Relaxed structures from a DFT study of Y on W's site at the 1/2⟨111⟩ 71° mixed dislocation in W (Im-3m)

They can include metastable forms and reference structures, such as a clean host or a free molecule. Learned potentials proposed many of the starting structures, and made any amorphous part.

The defect in the dipole's cell (W608Y), relaxed in PBEsol with the first 420 atoms held:
609
Lattice="37.532 0 -0.4553 1.2473 31.2353 0.4388 0 0 8.1959" pbc="T T T"
W 36.922 8.81 -0.157
W 33.022 10.916 -0.154
W 36.726 13.341 -0.213
W 25.342 1.913 -0.13
W 33.29 2.059 -0.055
W 29.279 4.149 -0.1
W 21.42 4.219 -0.142
W 37.208 4.397 -0.07
W 25.363 6.362 -0.116
W 33.159 6.452 -0.11
W 17.566 6.561 -0.118
W 29.231 8.595 -0.12
W 21.526 8.669 -0.101
W 25.385 10.83 -0.106
W 17.797 11.057 -0.054
W 21.614 13.177 -0.065
W 37.399 0.061 0.01
W 13.908 8.953 -0.039
W 6.756 9.249 0.12
W 10.371 11.446 0.058
W 6.653 13.708 0.131
W 2.994 11.273 0.212
W 22.564 31.059 0.244
W 3.523 6.744 0.343
W 3.838 2.419 0.469
W 7.911 0.322 0.568
W 7.907 4.784 0.565
W 15.943 0.062 0.672
W 20.04 2.066 0.737
W 11.978 2.424 0.666
W 35.546 11.012 0.735
W 27.98 1.911 0.811
W 24.043 4.155 0.781
W 31.907 4.207 0.823
W 16.131 4.413 0.751
W 27.957 6.356 0.797
W 20.171 6.474 0.792
W 35.771 6.537 0.798
W 12.288 6.76 0.789
W 24.091 8.611 0.802
W 31.803 8.641 0.783
W 16.423 8.842 0.838
W 27.934 10.818 0.79
W 20.313 10.959 0.836
W 35.968 2.169 0.872
W 12.826 11.303 0.92
W 16.62 13.393 0.892
W 16.709 17.959 0.935
W 9.076 9.259 1.008
W 9.16 13.718 0.997
W 12.926 15.843 0.955
W 9.161 18.182 1.005
W 5.337 20.39 1.029
W 12.977 20.359 0.983
W 16.852 22.491 0.982
W 9.16 22.655 1.008
W 13.052 24.835 1.013
W 5.264 24.85 1.003
W 17.036 26.93 1.043
W 9.16 27.111 1.008
W 5.193 29.272 0.968
W 13.122 29.267 1.047
W 5.451 11.428 1.072
W 1.678 13.475 1.123
W 5.385 15.907 1.051
W 1.591 18.018 1.079
W 1.912 8.925 1.174
W 2.36 4.516 1.311
W 6.277 6.861 1.318
W 2.561 0.18 1.399
W 6.558 2.53 1.437
W 10.575 0.283 1.526
W 14.682 2.297 1.61
W 10.719 4.663 1.593
W 37.92 15.684 1.569
W 22.698 1.971 1.667
W 30.627 1.967 1.747
W 26.66 4.128 1.707
W 18.784 4.309 1.671
W 34.549 4.293 1.742
W 22.768 6.404 1.702
W 30.556 6.389 1.712
W 14.949 6.658 1.708
W 26.66 8.584 1.707
W 18.968 8.748 1.732
W 34.368 8.715 1.682
W 30.483 10.849 1.685
W 22.843 10.88 1.731
W 11.452 9.096 1.848
W 15.3 11.17 1.795
W 19.111 13.28 1.779
W 15.421 15.735 1.838
W 7.911 11.514 1.931
W 11.654 13.638 1.864
W 7.902 15.95 1.929
W 11.69 18.141 1.892
W 15.507 20.279 1.878
W 7.886 20.421 1.924
W 4.017 22.598 1.932
W 11.729 22.629 1.912
W 15.649 24.765 1.923
W 7.863 24.883 1.917
W 3.912 27.032 1.891
W 11.777 27.084 1.933
W 7.839 29.327 1.903
W 4.376 9.074 2.019
W 4.16 13.613 1.998
W 4.102 18.114 1.963
W 15.78 29.173 1.978
W 19.877 31.177 2.043
W 0.517 11.131 2.072
W 0.861 6.637 2.158
W 35.952 31.177 2.249
W 5.245 0.282 2.342
W 1.129 2.289 2.257
W 5.096 4.655 2.27
W 9.261 2.533 2.429
W 13.256 0.18 2.469
W 17.369 2.176 2.541
W 9.531 6.867 2.54
W 36.726 13.341 2.519
W 25.342 1.913 2.602
W 29.279 4.149 2.632
W 21.42 4.219 2.59
W 13.451 4.529 2.555
W 25.363 6.362 2.616
W 33.159 6.452 2.622
W 17.566 6.561 2.614
W 29.231 8.595 2.612
W 21.526 8.669 2.631
W 36.922 8.81 2.575
W 25.385 10.83 2.626
W 33.022 10.916 2.578
W 37.399 0.061 2.742
W 33.29 2.059 2.677
W 37.208 4.397 2.662
W 13.908 8.953 2.693
W 17.797 11.057 2.678
W 21.614 13.177 2.667
W 14.137 13.515 2.74
W 17.91 15.619 2.723
W 10.371 11.446 2.79
W 10.42 15.925 2.807
W 14.206 18.062 2.78
W 6.628 18.173 2.849
W 18.023 20.182 2.768
W 10.435 20.409 2.82
W 6.588 22.644 2.835
W 14.294 22.57 2.815
W 18.254 24.677 2.832
W 2.66 24.786 2.824
W 10.456 24.877 2.831
W 6.541 27.09 2.815
W 2.529 29.18 2.769
W 10.478 29.326 2.844
W 6.756 9.249 2.852
W 2.994 11.273 2.944
W 6.653 13.708 2.863
W 2.88 15.809 2.904
W 2.798 20.323 2.869
W 14.401 27.02 2.856
W 18.451 29.062 2.905
W 22.564 31.059 2.976
W 3.523 6.744 3.075
W 3.838 2.419 3.201
W 7.911 0.322 3.3
W 7.907 4.784 3.297
W 15.943 0.062 3.404
W 11.978 2.424 3.398
W 27.98 1.911 3.543
W 20.04 2.066 3.469
W 24.043 4.155 3.513
W 16.131 4.413 3.483
W 27.957 6.356 3.529
W 20.171 6.474 3.524
W 35.771 6.537 3.53
W 12.288 6.76 3.521
W 24.091 8.611 3.534
W 31.803 8.641 3.515
W 27.934 10.818 3.522
W 35.546 11.012 3.467
W 35.968 2.169 3.604
W 31.907 4.207 3.555
W 16.423 8.842 3.57
W 20.313 10.959 3.568
W 16.62 13.393 3.624
W 9.076 9.259 3.741
W 12.826 11.303 3.652
W 9.16 13.718 3.729
W 12.926 15.843 3.687
W 16.709 17.959 3.667
W 9.161 18.182 3.737
W 12.977 20.359 3.715
W 16.852 22.491 3.714
W 9.16 22.655 3.74
W 13.052 24.835 3.745
W 5.264 24.85 3.735
W 9.16 27.111 3.74
W 5.193 29.272 3.7
W 5.451 11.428 3.804
W 5.385 15.907 3.783
W 1.591 18.018 3.811
W 5.337 20.39 3.761
W 17.036 26.93 3.775
W 13.122 29.267 3.779
W 1.912 8.925 3.906
W 1.678 13.475 3.855
W 2.36 4.516 4.043
W 6.277 6.861 4.05
W 2.561 0.18 4.131
W 6.558 2.53 4.169
W 10.576 0.283 4.258
W 14.682 2.297 4.342
W 10.719 4.663 4.325
W 37.92 15.684 4.301
W 22.698 1.971 4.399
W 26.66 4.128 4.439
W 18.784 4.309 4.403
W 22.768 6.404 4.434
W 30.556 6.389 4.444
W 14.949 6.658 4.44
W 26.66 8.584 4.439
W 34.368 8.715 4.414
W 30.483 10.849 4.417
W 30.627 1.967 4.479
W 34.549 4.293 4.474
W 18.968 8.748 4.464
W 22.843 10.88 4.463
W 15.3 11.17 4.526
W 19.111 13.28 4.511
W 11.452 9.096 4.58
W 11.655 13.638 4.596
W 15.421 15.735 4.57
W 11.69 18.141 4.624
W 15.507 20.279 4.61
W 11.729 22.629 4.644
W 7.863 24.883 4.649
W 3.912 27.032 4.623
W 7.839 29.327 4.635
W 7.911 11.514 4.663
W 4.16 13.613 4.73
W 7.902 15.95 4.661
W 4.102 18.114 4.695
W 7.886 20.421 4.656
W 4.017 22.598 4.664
W 15.649 24.765 4.655
W 11.777 27.084 4.665
W 15.78 29.173 4.71
W 4.376 9.074 4.751
W 0.517 11.131 4.804
W 19.877 31.177 4.775
W 0.861 6.637 4.89
W 1.129 2.289 4.989
W 5.096 4.655 5.002
W 35.952 31.177 4.981
W 5.245 0.282 5.074
W 13.256 0.18 5.201
W 9.261 2.533 5.161
W 25.342 1.913 5.334
W 17.369 2.176 5.273
W 21.42 4.219 5.322
W 13.451 4.529 5.287
W 25.363 6.362 5.348
W 17.566 6.561 5.346
W 9.53 6.866 5.272
W 29.231 8.595 5.344
W 36.922 8.81 5.307
W 33.022 10.916 5.31
W 36.726 13.341 5.251
W 33.29 2.059 5.409
W 29.279 4.149 5.364
W 37.207 4.397 5.394
W 33.159 6.452 5.354
W 21.526 8.669 5.363
W 13.908 8.953 5.425
W 25.385 10.83 5.358
W 17.797 11.057 5.41
W 21.614 13.177 5.399
W 37.399 0.061 5.474
W 10.371 11.446 5.522
W 14.137 13.515 5.472
W 17.91 15.619 5.455
W 10.42 15.925 5.539
W 14.206 18.062 5.511
W 18.023 20.182 5.5
W 14.294 22.57 5.547
W 6.541 27.09 5.547
W 2.529 29.18 5.501
W 6.756 9.249 5.584
W 6.653 13.708 5.595
W 2.88 15.809 5.636
W 6.628 18.173 5.581
W 2.798 20.323 5.601
W 10.435 20.409 5.552
W 6.588 22.644 5.567
W 18.254 24.677 5.564
W 2.66 24.786 5.556
W 10.456 24.877 5.563
W 14.401 27.02 5.588
W 18.451 29.062 5.637
W 10.478 29.326 5.576
W 2.994 11.273 5.676
W 22.564 31.059 5.708
W 3.523 6.744 5.807
W 3.838 2.419 5.933
W 7.911 0.322 6.032
W 7.907 4.784 6.029
W 15.943 0.062 6.136
W 11.978 2.424 6.13
W 20.04 2.066 6.201
W 24.043 4.155 6.245
W 16.131 4.413 6.215
W 31.803 8.641 6.246
W 35.546 11.012 6.199
W 27.98 1.911 6.275
W 35.968 2.169 6.336
W 31.907 4.207 6.287
W 27.957 6.356 6.261
W 20.171 6.474 6.256
W 35.771 6.537 6.262
W 12.288 6.76 6.253
W 24.091 8.611 6.266
W 16.423 8.842 6.302
W 27.934 10.818 6.254
W 20.313 10.959 6.3
W 12.826 11.303 6.384
W 16.62 13.393 6.356
W 12.926 15.843 6.419
W 16.709 17.959 6.399
W 12.977 20.359 6.447
W 16.852 22.491 6.446
W 5.193 29.272 6.432
W 9.076 9.26 6.472
W 5.451 11.428 6.536
W 9.16 13.718 6.46
W 5.385 15.907 6.515
W 1.591 18.018 6.543
W 9.161 18.182 6.469
W 5.337 20.39 6.493
W 9.16 22.655 6.472
W 13.052 24.835 6.477
W 5.264 24.85 6.467
W 17.036 26.93 6.507
W 9.16 27.111 6.472
W 13.122 29.267 6.511
W 1.912 8.925 6.638
W 1.678 13.475 6.587
W 2.36 4.516 6.775
W 6.277 6.861 6.782
W 2.561 0.18 6.863
W 6.558 2.53 6.901
W 10.575 0.283 6.99
W 37.92 15.684 7.033
W 22.698 1.971 7.132
W 14.682 2.297 7.074
W 18.784 4.309 7.135
W 10.719 4.663 7.057
W 34.368 8.715 7.146
W 30.483 10.849 7.149
W 30.627 1.967 7.211
W 26.66 4.128 7.171
W 34.549 4.293 7.206
W 22.768 6.404 7.166
W 30.556 6.389 7.176
W 14.949 6.658 7.172
W 26.66 8.584 7.171
W 18.968 8.748 7.196
W 22.843 10.88 7.195
W 19.111 13.28 7.243
W 11.452 9.096 7.312
W 15.3 11.17 7.259
W 11.654 13.638 7.328
W 15.421 15.735 7.302
W 15.507 20.279 7.342
W 7.911 11.514 7.395
W 7.902 15.95 7.393
W 4.102 18.114 7.427
W 11.69 18.141 7.356
W 7.886 20.421 7.388
W 4.017 22.598 7.396
W 11.729 22.629 7.376
W 15.649 24.765 7.387
W 7.863 24.883 7.381
W 3.912 27.032 7.355
W 11.777 27.084 7.397
W 15.78 29.173 7.442
W 7.839 29.327 7.367
W 4.376 9.074 7.483
W 0.517 11.131 7.536
W 4.16 13.613 7.462
W 19.877 31.177 7.507
W 0.861 6.637 7.622
W 1.129 2.289 7.721
W 5.096 4.655 7.734
W 35.952 31.177 7.713
W 5.245 0.282 7.806
W 13.256 0.18 7.933
W 9.261 2.532 7.893
W 17.369 2.176 8.005
W 13.451 4.529 8.019
W 9.531 6.866 8.004
W 14.137 13.515 8.204
W 17.91 15.619 8.187
W 14.206 18.062 8.244
W 18.023 20.182 8.232
W 2.529 29.18 8.234
W 10.42 15.925 8.271
W 6.628 18.173 8.313
W 2.798 20.323 8.333
W 10.435 20.409 8.284
W 6.588 22.644 8.299
W 14.294 22.57 8.279
W 18.254 24.677 8.296
W 2.66 24.786 8.288
W 10.456 24.877 8.295
W 14.401 27.02 8.32
W 6.541 27.09 8.279
W 10.478 29.326 8.308
W 2.88 15.809 8.368
W 18.451 29.062 8.369
W 29.193 13.066 -0.136
W 26.302 24.375 0.237
W 22.377 26.703 0.169
W 26.565 28.706 0.295
W 30.579 30.964 0.373
W 34.967 24.602 0.55
W 30.768 26.624 0.453
W 34.703 28.956 0.455
W 35.298 20.108 0.634
W 31.718 13.126 0.749
W 35.431 15.555 0.687
W 31.655 17.63 0.716
W 31.47 22.16 0.693
W 24.13 13.093 0.821
W 27.919 15.287 0.781
W 24.157 17.581 0.849
W 27.883 19.707 0.788
W 20.397 15.499 0.876
W 20.51 20.062 0.918
W 24.323 22.119 0.869
W 1.454 22.522 1.03
W 20.875 24.58 1.009
W 1.274 26.945 0.971
W 25.109 26.574 1.147
W 21.142 28.938 1.107
W 25.245 30.957 1.192
W 29.274 28.724 1.286
W 33.266 31.067 1.314
W 33.482 26.734 1.401
W 37.389 29.072 1.386
W 37.806 20.224 1.52
W 33.902 22.313 1.523
W 29.621 24.45 1.455
W 37.586 24.7 1.457
W 34.229 13.223 1.634
W 34.138 17.765 1.586
W 30.352 19.829 1.63
W 26.66 13.053 1.708
W 30.436 15.332 1.661
W 26.659 17.515 1.712
W 26.676 21.95 1.743
W 22.891 15.386 1.758
W 19.196 17.841 1.821
W 22.974 19.916 1.795
W 19.391 22.396 1.874
W 23.544 24.471 1.943
W 19.692 26.825 1.965
W 23.848 28.81 2.057
W 27.909 30.92 2.149
W 27.928 26.474 2.166
W 32.003 28.841 2.242
W 36.155 26.843 2.327
W 36.436 22.426 2.411
W 32.328 24.508 2.369
W 32.939 15.432 2.539
W 36.624 17.898 2.47
W 32.821 19.964 2.496
W 29.193 13.066 2.596
W 25.399 15.303 2.639
W 29.166 17.527 2.581
W 29.028 22.025 2.643
W 21.676 17.711 2.706
W 25.421 19.764 2.661
W 21.896 22.278 2.749
W 22.379 26.702 2.902
W 26.345 24.383 2.965
W 26.564 28.712 3.029
W 30.579 30.966 3.104
W 30.767 26.622 3.18
W 34.706 28.957 3.186
W 34.973 24.601 3.28
W 35.432 15.555 3.419
W 31.655 17.633 3.444
W 35.301 20.109 3.364
W 31.444 22.181 3.401
W 31.718 13.125 3.481
W 27.918 15.285 3.512
W 27.891 19.715 3.511
W 24.13 13.093 3.553
W 20.397 15.499 3.607
W 24.158 17.581 3.578
W 20.508 20.061 3.649
W 24.336 22.118 3.597
W 20.875 24.581 3.74
W 1.274 26.945 3.703
W 1.451 22.522 3.762
W 21.143 28.938 3.839
W 25.12 26.566 3.88
W 25.245 30.956 3.924
W 29.276 28.723 4.016
W 33.267 31.067 4.047
W 29.591 24.436 4.117
W 33.481 26.737 4.133
W 37.389 29.072 4.118
W 37.587 24.701 4.19
W 34.137 17.764 4.321
W 37.806 20.224 4.254
W 33.911 22.315 4.255
W 26.66 13.052 4.441
W 34.229 13.222 4.366
W 30.437 15.333 4.395
W 26.657 17.51 4.445
W 30.36 19.816 4.363
W 22.89 15.385 4.491
W 22.974 19.918 4.527
W 26.693 21.95 4.455
W 19.196 17.842 4.554
W 19.391 22.395 4.607
W 23.557 24.469 4.672
W 19.693 26.825 4.697
W 23.846 28.81 4.789
W 27.933 26.486 4.895
W 27.909 30.92 4.882
W 32.009 28.85 4.972
W 36.432 22.426 5.143
W 32.34 24.507 5.092
W 36.155 26.843 5.059
W 36.624 17.897 5.201
W 32.825 19.971 5.218
W 29.193 13.066 5.327
W 32.939 15.432 5.27
W 29.159 17.527 5.306
W 29.043 22.042 5.258
W 25.399 15.304 5.37
W 21.675 17.712 5.436
W 25.424 19.757 5.381
W 21.882 22.277 5.476
W 22.379 26.701 5.633
W 26.405 24.368 5.711
W 26.563 28.708 5.762
W 30.579 30.967 5.837
W 30.775 26.633 5.904
W 34.705 28.956 5.92
W 34.973 24.602 6.013
W 35.301 20.108 6.098
W 31.439 22.175 6.119
W 31.718 13.125 6.214
W 27.919 15.284 6.246
W 35.431 15.555 6.151
W 31.651 17.638 6.179
W 27.901 19.723 6.24
W 24.13 13.094 6.286
W 20.396 15.499 6.34
W 24.157 17.581 6.311
W 24.32 22.12 6.32
W 20.508 20.06 6.383
W 1.274 26.946 6.435
W 1.453 22.522 6.495
W 20.875 24.581 6.473
W 25.12 26.565 6.604
W 21.142 28.938 6.571
W 25.244 30.956 6.657
W 29.653 24.525 6.766
W 29.272 28.725 6.75
W 33.268 31.069 6.78
W 37.586 24.699 6.922
W 33.482 26.731 6.867
W 37.389 29.072 6.85
W 37.805 20.225 6.986
W 33.911 22.315 6.986
W 34.229 13.222 7.098
W 30.435 15.335 7.125
W 34.137 17.767 7.051
W 30.363 19.809 7.084
W 26.66 13.053 7.173
W 22.891 15.385 7.222
W 26.655 17.507 7.174
W 26.605 21.907 7.164
W 19.196 17.842 7.286
W 22.974 19.914 7.258
W 19.388 22.396 7.34
W 23.548 24.471 7.403
W 19.692 26.825 7.429
W 23.846 28.81 7.519
W 27.93 26.466 7.639
W 27.909 30.92 7.614
W 32.001 28.839 7.706
W 32.318 24.497 7.83
W 36.156 26.843 7.792
W 36.625 17.897 7.933
W 36.429 22.426 7.876
W 32.938 15.435 8.001
W 29.162 17.53 8.042
W 32.818 19.969 7.953
Y 28.959 22.179 8.032
W 25.4 15.306 8.103
W 25.422 19.759 8.122
W 21.674 17.71 8.169
W 21.895 22.278 8.211
